Simulation summary

| Compound | Symmetry | Method | Result | experiment |
|---|---|---|---|---|
| monoclinic IrFeCa$_{2}$O$_{6}$ | P2$_{1}$/c | r²SCAN+U | sizes of spin moments (with spin-orbit coupling, Fe) 3.91 μB; sizes of spin moments (with spin-orbit coupling, Ir) 0.67 μB | - |
| hexagonal ZrY$_{3}$Sb$_{5}$ | P6$_{3}$/mcm | r²SCAN+rVV10 | mean Bader charge (Y) 1.67 e; mean Bader charge (Zr) 1.29 e; mean Bader charge (Sb) -1.26 e | - |
| Hf4SnSi | P4/mcc | r²SCAN | formation energy -0.55 eV/atom | - |
| SiO2 | Pm-3m | r²SCAN shifted to the HSE06 gap | refractive index at long wavelengths 1.31; electronic permittivity 1.71; refractive index at 589 nm 1.31; Abbe number 85; onset of direct absorption at 1 per μm 9.16 eV; computed onset above band gap 1.79 eV | SiO2 (quartz, P3121): refractive index 1.553 (at 589.3 nm, 293 K); SiO2 (α-quartz, P3121): electronic permittivity 2.4 |
| monoclinic GaPO$_{4}$·H$_{2}$O | C2/c | r²SCAN | formation energy -1.91 eV/atom | - |
| orthorhombic SnPtRuMg | Pmmm | r²SCAN | quadrupole coupling size (Ru) 51.3 MHz; highest NQR line (Ru) 14.3 MHz; field gradient Vzz (Sn) -12.5 ×10²¹ V/m²; field gradient's asymmetry (Sn) 0.30 | - |
| triclinic C$_{14}$H$_{15}$AlBCl$_{4}$NO$_{2}$ | P$\bar{1}$ | r²SCAN+rVV10 | mean Bader charge (N) -1.09 e; mean Bader charge (H) 0.11 e; mean Bader charge (Al) 2.46 e; mean Bader charge (B) 2.26 e; mean Bader charge (C) 0.06 e; mean Bader charge (O) -1.37 e | - |
| orthorhombic WThB$_{4}$ | Cmmm | r²SCAN | states at the Fermi level 0.33 per eV per atom | - |